{"compound": "the gas-phase ion-pair formation e⁻ + P(SH)3 → P(SH)2⁺ + SH⁻ + e⁻", "method": "PBE0-D3(BJ)//ωB97X-D3(BJ)", "remark": "not checked against measurements", "thermochemical threshold energy at 0 K [eV]": 7.81}
{"compound": "Σ53 (950)[001] symmetric tilt grain boundary in fcc Al", "method": "GGA-PBEsol", "remark": "not checked against measurements", "work of separation [J/m²]": 1.80}
{"compound": "SiH2Cl on Si-terminated TiSi(210) (b < c < a setting)", "method": "rev-vdW-DF2", "net Bader charge on the adsorbate [e]": -0.65, "work function change on adsorption (one adsorbate per 0.97 nm²) [eV]": 0.19, "highest harmonic wavenumber of the adsorbate [cm-1]": 2095}
{"compound": "a-InGaZnO (In:Ga:Zn = 4:2:3)", "system": "In atom (bonded to 6 O; 2.60 Å from the defect) at interstitial H (charge -1; as a hydroxyl; nearest metals Zn at 2.4 Å, In at 2.6 Å, In at 2.6 Å, In at 3.0 Å and In at 3.0 Å)", "method": "r²SCAN", "remark": "such values missed their lab check, which had only other elements; a learned potential made the glass; it may ionize in a larger cell; metals trap two of the electrons, and in HSE06 such forms are almost never as stable as charge +1; includes a lasting rearrangement of the glass", "quadrupole coupling C_Q of ¹¹⁵In [MHz]": 246, "field-gradient asymmetry η": 0.60}